First-principles data

r2SCAN gives Sc17RuTaMo2O36 in P1, triclinic (remark: the magnetic order is undecided) a largest atomic moment of 2.12 μB, a magnetisation of 0.07 T and a lead of parallel spins over the best other order of 0.0 meV per magnetic atom.

r2SCAN gives ScHf3TiMoN6 in C2 a largest atomic moment of 0.44 μB, a magnetisation of 0.00 T, a size of the spin polarisation at Fermi level of 0.00 % and a lead of parallel spins over the best other order of -11 meV per magnetic atom.

r2SCAN gives Fe4AlSi3 in R3, rhombohedral a largest atomic moment of 1.57 μB, a magnetisation of 0.70 T, a size of the spin polarisation at Fermi level of 69 % and a lead of parallel spins over the best other order of 30 meV per magnetic atom.

r2SCAN predicts that Y2GaVO6 in P2_1/c, monoclinic has a largest atomic moment of 1.47 μB, a magnetisation of 0.00 T and a lead of parallel spins over the best other order of -12 meV per magnetic atom.

r²SCAN+U gives LiGeVO4 in Imma a largest atomic moment of 1.48 μB, a magnetisation of 0.00 T and a lead of parallel spins over the best other order of -81 meV per magnetic atom.

r²SCAN+rVV10 predicts that HgZn34PtTe36 in Cm, monoclinic (remark: the magnetic order is undecided) has a largest atomic moment of 0.62 μB and a magnetisation of 0.01 T.

r2SCAN predicts that La9O9(O3)(O2)4 in Cm has a largest atomic moment of 0.31 μB, a magnetisation of 0.00 T and a lead of parallel spins over the best other order of -2 meV per magnetic atom.

r²SCAN+U gives Pb5V3O13 in P-1, triclinic a largest atomic moment of 0.43 μB, a magnetisation of 0.00 T and a lead of parallel spins over the best other order of -8 meV per magnetic atom.

r2SCAN predicts that Co2Ni2N in Pmma (remark: the magnetic order is undecided) has a largest atomic moment of 2.14 μB, a magnetisation of 0.00 T, a size of the spin polarisation at Fermi level of 0.00 % and a lead of parallel spins over the best other order of -3 meV per magnetic atom.

r2SCAN gives HfFeSn in F-43m a largest atomic moment of 2.04 μB, a magnetisation of 0.35 T and a size of the spin polarisation at Fermi level of 28 %.

r2SCAN gives Li17MnTiTa17O36 in Cm, monoclinic (remark: the magnetic order is undecided) a largest atomic moment of 4.09 μB and a magnetisation of 0.08 T.

r2SCAN predicts that Fe5Co4 in I4/mmm, tetragonal has a largest atomic moment of 3.02 μB, a magnetisation of 2.44 T, a size of the spin polarisation at Fermi level of 40 % and a lead of parallel spins over the best other order of 207 meV per magnetic atom.

r2SCAN gives Mg2Ni3Pt in P6_3/mmc, hexagonal (remark: the magnetic order is undecided) a largest atomic moment of 0.28 μB, a magnetisation of 0.11 T, a size of the spin polarisation at Fermi level of 34 % and a lead of parallel spins over the best other order of 4 meV per magnetic atom.

r2SCAN gives TaSi2N4 in P63/mmc a largest atomic moment of 0.28 μB, a magnetisation of 0.00 T and a lead of parallel spins over the best other order of -47 meV per magnetic atom.

r²SCAN+rVV10 gives TcHg7GeAs6P6 in R3, rhombohedral (remark: the magnetic order is undecided) a largest atomic moment of 2.04 μB, a magnetisation of 0.07 T, a size of the spin polarisation at Fermi level of 70 % and a lead of parallel spins over the best other order of 6 meV per magnetic atom.

r²SCAN+U predicts that La2FeAlO6 in R-3, rhombohedral has a largest atomic moment of 4.00 μB, a magnetisation of 0.00 T and a lead of parallel spins over the best other order of -12 meV per magnetic atom.